DFT results

According to r2SCAN+rVV10, the etch step (*Ge)2SiF2 + F(g) → (*Ge)SiF3 + *Ge• (F• breaking the Si-Ge back bond, from the Si side; once the site has reacted with 1 F2; Ge in place of three of the site's Si neighbours) on (2×1)-reconstructed Si(100) carrying one F on every dimer atom (1.18 nm² supercell) (remark: this method missed its lab check on barriers; a barrierless path may exist; its electronic state is in doubt; semilocal DFT tends to lower or remove radicals' barriers; the path was followed in a higher electronic state; the saddle covers only a later part of the step; the saddle covers only part of the step) has a reverse activation energy of 0.65 eV.

At the r2SCAN+rVV10 level, the ligand transfer F* + AlCl(CH3)2 → Cl* + AlF(CH3)2, which hands Cl to a top Ga atom (originally bonded to 3 F and 2 O; already with 1 Cl in place of as many F) on β-Ga$_2$O$_3$(010) slab with a fluorinated surface holding 11.6 F per nm² (1.37 nm² supercell) (remark: this method missed its lab check on barriers; a higher saddle may lie on the way; other bonds change too; the surface is metastable, as it has a lower form) shows a reverse activation energy from the adsorbed products of 0.34 eV.

According to r2SCAN+rVV10, the etch step (*O)2SiF2 + ClF3(g) → (*O)SiF3 + *OClF2 (ClF3 breaking the Si-O back bond; once the site has reacted with 1 HF) on α-cristobalite SiO2(101) with 4.9 F per nm² (1.63 nm² cell) (remark: this method missed its lab check on barriers; a lower path may exist; other bonds change too) has a reverse activation energy of 0.80 eV.

According to RPBE, a regular Ga-O bond near the interface of amorphous Al2O3 on amorphous InGa3Zn2O8 (0.9 Å into the amorphous InGa3Zn2O8 from interface 2, total charge 0, reaction: Ga-O + H2O → Ga-OH + H-O) (remark: one path at one site in one model; not checked against measurements) has a reverse activation energy of 0.72 eV.